DFT results

Calculations on NiCu3 [No. 221] (lattice parameters set to NiPt3 values) with r2SCAN+SOC yield a net magnetization of 0.01 Bohr magnetons per atom. With r²SCAN, we obtain for MoGaAs [No. 129] (lattice parameters set to TaGaAs values) a density of states N(E) averaged over approximately EF ± 0.2 eV of 0.139 states/eV per atom. Calculations on WMn2Pt [No. 123] with GGA-PBEsol yield a mean atomic volume of 12.9 Å^3/atom. Calculations on K2NaNbSe4 [No. 121] with AM05 yield a ΔHf of -1.10 eV/atom. Calculations on Hf3C [No. 71] with GGA-PBEsol yield a ΔHf of -0.45 eV/atom. With HSEsol, we obtain for In3B2As5 [Imm2] an electron band mass of 0.09 m_e. With HSE, we obtain for Ba2MgCa [No. 44] a calculated Eg of 0.00 eV. With GGA-PBEsol, we obtain for In3GaSb4 [No. 121] (remark: without LO-TO splitting) an ω_max(Γ) of 202 cm^-1. With HSE, we obtain for CaMgTl2BrCl5 [No. 1] (under 2 GPa) a calculated Eg of 4.54 eV. Calculations on BaMgOS [No. 186] with HSE yield a calculated lowest direct band-gap energy E_dir of 4.748 eV, an orientationally averaged effective hole mass (harmonic average) of 2.962 m_e, a Voigt–Reuss–Hill shear modulus of 25.63 GPa, a polycrystalline Young's modulus (Hill) of 66.77 GPa, an elastic modulus C11 of 92.41 GPa and an elastic modulus C12 of 43.78 GPa. Calculations on ScAuO2 [No. 166] with MN12-SX yield a calculated lowest direct band-gap energy E_dir of 3.125 eV. Calculations on Sr2PdCu [No. 160] with GGA-PBEsol (remark: without LO-TO splitting) yield an ω_max(Γ) of 201 cm^-1.